Calculated properties

Cl-covered Ru(0001) (6.0 Cl atoms per nm² on the terrace), etch step *RuO2Cl + *Cl → RuO2Cl2(g) (the Ru is an adatom, and takes Cl from the terrace), 1.01 nm^2 surface supercell / RPBE//r2SCAN+rVV10 (remark: not checked against measurements; its electronic state is in doubt) / overall reaction energy to the desorbed products: 2.24 eV / reaction energy with the products still adsorbed: -0.06 eV / energy change on desorption of the gaseous product: 2.30 eV
surface reaction cyclo[C(CH3)(SiH3)CHCHCHCH](ads) → MeCp(ads) + SiH3(ads) on PtSi(011) with Si termination (b < a < c setting) / r2SCAN+rVV10//rev-vdW-DF2 (remark: the same calculation in rev-vdW-DF2 missed its lab check) / intrinsic activation energy of the surface step, from the adsorbed reactant: 1.27 eV / energy of the activated complex relative to the reactant in the gas phase: -0.92 eV
nickel monosilicide (space group No. 62), neutral V_Si, Si chemical potential set to that of the pure element / r2SCAN (remark: not checked against measurements) / E_form: 1.69 eV
SiH2Cl* dissociation to SiHCl* + H* on Ni-terminated δ-Ni2Si(100) (cell axes ordered b < a < c) / rev-vdW-DF2 / Si–H distance in the transition state, breaking bond: 2.27 angstrom / rigid-slab imaginary frequency at the first-order saddle point, given as a positive number: 535 1/cm / net Bader charge on the adsorbate in the activated complex: 0.12 e / ZPVE correction to the forward barrier height: -0.07 eV
clean AlN(000-1)-2×2 with Al adatoms, reaction H2(g) → H* + H* (dissociative adsorption; H goes to the Al adatom and H to the N rest atom) at an adatom and the nearest rest atom (bare Al and bare N), 1.00 nm² cell / transition-state theory on rev-vdW-DF2//r2SCAN+rVV10 (remark: r2SCAN+rVV10 missed its lab check on barriers) / log10 r (r in s⁻¹ per free site), from the gas phase at 1 Torr and 1100 °C: 3.0 / log10 r (r in s⁻¹ per free site), from the gas phase at 1 Torr and 1350 °C: 3.1 / log10 r (r in s⁻¹ per free site), from the gas phase at 1 Torr and 1600 °C: 3.3
Si(100)-(2×1) with H-Si-Si-H surface dimers (one H per dimer atom), trichloro(cyclopentadienyl)hafnium adsorbed, A = 1.18 nm², P = 10 Pa / transition-state theory on optB88-vdW//r2SCAN+rVV10 (remark: not checked against measurements) / log₁₀ of the equilibrium fractional surface coverage of the undissociated molecule at 250 °C, reactions excluded: -8.4
bare rutile SnO2(110), reaction Sn* + 4 CH3OH(g) → Sn vacancy holding 4 H + Sn(OCH3)4(g) at a top Sn atom (originally bonded to 5 O), 1.29 nm² cell / r2SCAN+rVV10 (remark: this method missed its lab check on which materials etch; sensitive to the slab's thickness) / overall reaction energy per removed atom: -0.37 eV
non-crystalline In–Ga–Zn oxide with [In]:[Ga]:[Zn] = 1:3:2, O atom (bonded to 1 In and 2 Ga at 1.88 to 2.17 Å), quenched, defect-free, sample ID 3 / r2SCAN with semicore states (remark: such values missed their lab check; a learned potential made the glass) / C_Q (e²qQ/h) of ¹⁷O: 3.16 MHz
reaction MoH2(EtCp)2* → MoH(EtCp)2* + H* on Mo(110) / RPBE//rev-vdW-DF2 (remark: this method puts whole depositions too far uphill) / reaction energy with each species adsorbed separately: 0.01 eV
amorphous SiO2 with 4.1 OH per nm², reaction O-SiH3* + H2O → O-SiH2(OH)* + H2 (co-reactant's ligand exchange; following O-H* + SiH3(NiPr2) → O-SiH3* + HNiPr2; the grafted Si is bonded to one O of the surface), 1.45 nm² cell / transition-state theory on ωB97M-V//r2SCAN+rVV10 (remark: r2SCAN+rVV10 missed its lab check on barriers; one patch of a glass that a learned potential made) / log10 r (r in s⁻¹ per free site), from the gas phase at 1 Torr and 100 °C: -10.0 / log10 r (r in s⁻¹ per free site), from the gas phase at 1 Torr and 200 °C: -7.9 / log10 r (r in s⁻¹ per free site), from the gas phase at 1 Torr and 300 °C: -6.7 / log10 r (r in s⁻¹ per free site), from the gas phase at 1 Torr and 400 °C: -5.7 / log10 k_ads→TS (k in s⁻¹) at 100 °C: -7.0 / log10 k_ads→TS (k in s⁻¹) at 200 °C: -3.5
gallium zinc oxide (amorphous, 1 Ga per 1 Zn), Ga atom (neighbours O at 1.83, 1.85 and 1.91 Å; H at 1.56 Å; nearest metal Zn at 2.85 Å; 1.56 Å from the defect) at interstitial H (charge -1; as H on metal; nearest metals Ga at 1.6 Å, Zn at 2.4 Å, Ga at 3.0 Å, Ga at 3.2 Å and Zn at 3.3 Å) / HSE06 ΔSCF on r2SCAN geometries (remark: not checked against measurements; a learned potential made the glass; usually not the lowest form at this charge; without the cell's charged background, about 0.2 eV higher per unit of positive charge) / core-electron binding energy shift ΔCEBE of Ga 2p from the Ga mean in the defect-free film: -0.42 eV
perovskite compound SrTiO3, (111) film clamped to the lattice of SrNbO3, space group Cc, pseudocubic axes a ≤ b ≤ c / PBEsol on r2SCAN+rVV10 geometries (remark: this method missed its lab check) / ion-clamped dielectric constant in the a direction: 5.66 / b-axis optical permittivity: 5.79 / clamped-ion dielectric constant in the c direction: 5.81
transition state in the aqueous cleavage of the Si-O bond of Si(CH3)2(OH)-OSiH3 (a cluster model of a low-k organosilicate) by HF with H3O⁺, 3 further explicit waters, etchant at 1 mol/L, its parts already together, direct path with no adduct; at this point: Si-F forms, Si-O breaks and 3 H transfers / ωB97M-V/SMD//B3LYP-D4 / Wiberg bond index of the Si–O bond to the leaving group: 0.49 / IAO net charge q(Si) of the central atom: 1.69 e / IAO partial charge of the leaving oxygen atom: -0.95 e / Si-F WBO (bond being formed): 0.27
O-deficient site (V_O) with 2 H added, close to the a-HfO2/a-InGaZn4O7 interface, 1.0 Å into the a-HfO2 from interface 1 / r2SCAN (remark: one site in one model; the defect moves or rebonds away from this site; a lower structure may be missing; the passivant doesn't stay bonded at the defect; its depth differs with its charge; not checked against measurements) / reaction energy of passivation with H2 as the atomic reservoir, EF at midgap of amorphous InGaZn4O7 (negative if exothermic): -2.48 eV
a-Al2O3 slab with 7.2 surface OH per nm², reaction SiCl4 → SiCl3* + Cl*, A = 1.11 nm², P = 10 Pa / transition-state theory on ωB97M-V//r2SCAN+rVV10 (remark: r2SCAN+rVV10 missed its lab check on sticking probabilities; a higher saddle may lie on the way; includes a surface proton's move; one patch of a glass that a learned potential made; other bonds change too; the slab has a lower form; with estimated vibrations) / decadic logarithm of the rate coefficient in s⁻¹ for reaction out of the adsorbed state at 250 °C: 11.6
one additional La atom in an amorphous SiOₓ network with x = 1.5, electron chemical potential at midgap / PBEsol on r2SCAN geometries (remark: not checked against measurements; the glass is a bond-switching model) / energetically favoured charge state: 1 e
freestanding ZrO2 membrane with (001) faces and 12 cation layers, derived from the polar oIII polymorph (Pca2_1), polar axis: c, cell area: 27 Å², adsorbed H2O: 2 per face, H⁺ moved from positive to negative face: 1 / r2SCAN+rVV10 (remark: not checked against measurements) / mean Bader charge of the cations in cation layer 1 from the face the polarization points toward: 2.69 e / mean Bader charge of the cations in cation layer 2 from the face the polarization points toward: 2.68 e / mean Bader charge of the cations in cation layer 3 from the face the polarization points toward: 2.68 e / mean Bader charge of the cations in cation layer 4 from the face the polarization points toward: 2.68 e / mean Bader charge of the cations in cation layer 5 from the face the polarization points toward: 2.68 e / mean Bader charge of the cations in cation layer 6 from the face the polarization points toward: 2.68 e
the reaction CH2C(O)CHNCH* → CH2C(O)CHNC* + H* on Cu(111) / RPBE//rev-vdW-DF2 (remark: not checked against measurements) / reaction energy with each species adsorbed separately: 0.25 eV
an adlayer of atomic N on Co(0001), 0.85 nm² cell / RPBE//rev-vdW-DF2 (remark: not checked against measurements) / adlayer formation energy per adsorbate at 14.1/nm², with gas-phase N2 as the reference state: 0.76 eV / adlayer formation energy per adsorbate at 15.3/nm², with gas-phase N2 as the reference state: 0.93 eV / adlayer formation energy per adsorbate at 16.5/nm², with gas-phase N2 as the reference state: 1.07 eV
indium zinc oxide (amorphous, 1 In per 2 Zn), O atom (bonded to 1 In and 3 Zn; 4.00 Å from the defect) at interstitial H (charge -1; as a hydroxyl; nearest metals Zn at 2.3 Å, Zn at 2.6 Å, Zn at 2.6 Å, Zn at 2.6 Å and Zn at 2.7 Å) / LAK on r2SCAN geometries (remark: such values missed their lab check; a learned potential made the glass; it may ionize in a larger cell; metals trap two of the electrons, and in HSE06 such forms are almost never as stable as charge +1) / C_Q (e²qQ/h) of ¹⁷O: -1.41 MHz
first intermediate in the aqueous cleavage of the Ge-H bond of GeH(SiH3)(OH)-H (a cluster model of SiGe) by F⁻, 3 further explicit waters, etchant at 1 mol/L, associative path; at this point: adduct / ωB97M-V/SMD//B3LYP-D4 / Wiberg bond index of the Ge–H bond to the leaving group: 0.94 / IAO net charge q(Ge) of the central atom: 0.67 e / IAO partial charge of the leaving hydrogen atom: -0.11 e / Wiberg bond index (WBI) for the new Ge-F bond: 0.24
N-containing SiO2 on Si(110), Si dangling bond (backed by three Si, a centre of the Pb family) near the interface, 0.8 Å from interface 1 on the Si side / HISS (remark: one site in one model; the same calculation in HSE06 failed its lab check) / effective correlation energy U_eff at charge state 0: 1.13 eV
gaseous RuF2(NH2), name: amidodifluororuthenium / ωB97X-D3(BJ) (remark: a ground state's spin is unsure) / zero-point vibrational energy (ZPVE): 0.825 eV / smallest harmonic wavenumber: 166 1/cm / max. harmonic vib. freq.: 3628 1/cm
Nb7BaO9 (space group No. 123), r2SCAN-relaxed structure / r2SCAN + Boltzmann transport with a constant mean free path (remark: not checked against measurements) / transverse Lorentz-force magnetoresistance Δρ/ρ (mean over three axes, B × MFP = 100 T nm): 2.0 % / transverse Lorentz-force magnetoresistance Δρ/ρ (mean over three axes, B × MFP = 1000 T nm): 68 % / three-axis-averaged longitudinal orbital magnetoresistance at Bλ = 100 T·nm: 0.94 % / three-axis-averaged longitudinal orbital magnetoresistance at Bλ = 1000 T·nm: 12 %